First-principles data

[TM] trigonal LaIrSbO6 (space group P312, trigonal): ΔE_f = -1.9 eV atom⁻¹
[PET-OMat-S (machine-learned potential)] orthorhombic Ru2CoAgAl6 (space group Amm2, orthorhombic): ΔE_f = -0.4 eV atom⁻¹